Formula, Symmetry, Case, Theory, Remark, Result, experiment
ordered GaP0.5Sb0.5(11-20), "R-3m, No. 166", 3.7 Å film, optB88-vdW, doubtful: it includes the strain energy of another functional's geometry, surface energy 0.5 J/m2, -
CoFe(100), "Cmmm, No. 65", 5.6 Å film, r²SCAN, -, net magnetic moment 2.4 μB/atom, -
SrAuSi3, "I4mm, No. 107", -, r2SCAN+D3(BJ), -, density of states within about 0.4 eV of the Fermi level 0.250 states/eV per atom, -
ordered Mg0.75Zn0.25O, "Pm-3m, No. 221", "neutral missing Mg atom, 32-atom cell, from the pure elements", GGA-PBE, -, formation energy 7.3 eV, -
Ti4CN3, C2/m, "(010) surface, 7.5 Å film", r²SCAN, doubtful: it includes the strain energy of another functional's geometry, surface energy 3.2 J/m2, -
TiV3Al2C2, P3m1, "(11-20) surface, 4.4 Å film", r²SCAN, -, work function 3.9 eV, -
ordered Ga0.2Al0.8Sb(100), "Imm2, No. 44", 8.7 Å film, r²SCAN, -, calculated smallest direct gap 1.007 eV, "Ga0.2Al0.8Sb (alloy, F-43m): band gap = 1.49 eV (300 K, cast ingot, p-type 8.6e17 to 2.8e18 cm-3, optical)"
MgS, -, "(001)-cut slab, about 10 Å thick", GGA-PBEsol, -, ionization energy 5.6 eV, -